At the PBE level, beta-Si3N4 (P63/m) (+2.4% uniaxial strain along [0001]) shows a uniaxial stress, positive in tension of 10.97 GPa. At the PET-OMat-S (machine-learned potential) level, NiPtCoFe (Pm) (-1.5% [100] uniaxial strain) shows a volume of 12.4 Å³/atom.